Simulation summary

ordered K0.5Li0.5Sn (No. 142) / r2SCAN+rVV10 / magnetic moment: 0.00 Bohr magnetons per atom
Ba5AuTa24O66 (C2) / r2SCAN (remark: the magnetic order is undecided) / largest site-resolved magnetic moment: 0.40 μ_B / spontaneous magnetization: 0.01 T
MgMnAl2 (P4/nmm) / r2SCAN / largest site-resolved magnetic moment: 3.11 μ_B / spontaneous magnetization: 0.55 T / magnitude of the spin polarisation of the Fermi-level density of states: 15 % / energy by which FM order is favored over the best competing order: 5 meV per magnetic atom
Mn2CaSi4O12 (No. 2) / r2SCAN+U+rVV10 / non-dispersion part of the exfoliation energy: 3.5 meV Å⁻²
RhCuAl2 (Cmme), (110) surface / r2SCAN / WF: 4.78 eV
Al2CoFe (No. 225), treated as non-magnetic / r2SCAN / cell volume per atom: 11.4 Å3/atom
Mg4CaLi4 (No. 139) / r2SCAN / cell volume per atom: 23.2 Å3/atom
Y5TaN6 (C2/m) / PBEsol / magnetic moment: 0.00 Bohr magnetons per atom
AlPt2RhFe2 (No. 10) / r2SCAN / formation enthalpy: -0.57 eV per atom
TaFeBa2O6 (No. 225), elements: metals / r2SCAN+U / minimum anti-site pair energy: 0.51 eV
La3Ta3N8 (Pc) / r2SCAN / theoretical density: 9.02 g cm⁻³ / atomisation energy per atom: 6.87 eV per atom
Ge3SbTe5 (No. 156) / r2SCAN+rVV10 / formation enthalpy: -0.06 eV per atom
Ti9C4O2 (No. 165) / r2SCAN (remark: the magnetic order is undecided) / largest site-resolved magnetic moment: 0.09 μ_B / spontaneous magnetization: 0.05 T / magnitude of the spin polarisation of the Fermi-level density of states: 16 % / energy by which FM order is favored over the best competing order: 1 meV per magnetic atom
RhGaAl2 (P63/mmc) / r2SCAN / magnetic moment: 0.00 Bohr magnetons per atom
Sr2Zr5N8 (C2/m), (112) surface / r2SCAN / surface formation energy: 0.98 J/m²
PtPr (No. 62), (001) slab / r2SCAN / WF: 2.86 eV
Pt2Si3 (P21/c) / r2SCAN / shear elastic modulus: 85 GPa / elastic modulus: 218 GPa
Mg17RuMo6O36 (P1) / HSE06 / theoretical band gap: 1.72 eV
MnMg4O5 (No. 87) / r2SCAN+U / cell volume per atom: 9.7 Å3/atom
Sn3Li2Br8 (No. 12) / HSEsol / formation enthalpy: -1.03 eV per atom
AgSb2O6 (No. 12) / r2SCAN / largest site-resolved magnetic moment: 0.47 μ_B / spontaneous magnetization: 0.00 T / energy by which FM order is favored over the best competing order: -38 meV per magnetic atom
Mo2W3Mg4N10H2 (No. 194) / r2SCAN+rVV10 / formation enthalpy: -1.00 eV per atom
GaO (No. 44) / r2SCAN / magnetic moment: 0.00 Bohr magnetons per atom
CuCsTeS7 (No. 4) / PBEsol / magnetic moment: 0.00 Bohr magnetons per atom
GaKGe4Se10 (No. 82) / r2SCAN+rVV10 / magnetic moment: 0.00 Bohr magnetons per atom
Ir24Ni11Sb (No. 47), compare: mixture / BEEF-vdW / formation energy calculated with the BEEF-vdW functional: 0.035 eV per atom / BEEF-vdW ensemble standard deviation of the formation energy: 0.018 eV per atom / spread of ΔE = E − E(competing-phase mixture): 11 meV/atom / proportion of ensemble members predicting it to be more stable than the competing-phase mixture: 0.00 %
Zn6ScTi2O4N5 (Cmc21), (010) surface / r2SCAN (remark: on (010), C next to Sc, H to O and Sc) / dissociative adsorption barrier of gas-phase CH4 (r2SCAN): 0.43 eV / energy barrier for CH4 dissociation from the molecularly adsorbed state (r²SCAN): 0.82 eV / TS energy for CH4 bond scission calculated with the r2SCAN meta-GGA: 0.43 eV
Fe3B2O6 (No. 58) / r2SCAN+U / formation enthalpy: -2.04 eV per atom
IrCo36B35 (No. 1) / r2SCAN (remark: the magnetic order is undecided) / magnetic moment: 0.02 Bohr magnetons per atom
K16ZnO2(CN2)7 (C2/m) / derived from HSE06, and from the study of self-trapping (r2SCAN+rVV10, with the carrier's self-interaction removed), with any spin-orbit correction / theoretical separation of the self-trapped hole level from the CBM (any SOC correction included in the gap): 2.96 eV
Hg2Mg2Ag3Tl5Na2S14 (No. 12), (40-1) slab / r2SCAN (remark: perhaps lowered by a distortion) / surface formation energy: 0.38 J/m²
CuSc2Ti5O14 (P-1) / r2SCAN+U / shear elastic modulus: 58 GPa / elastic modulus: 155 GPa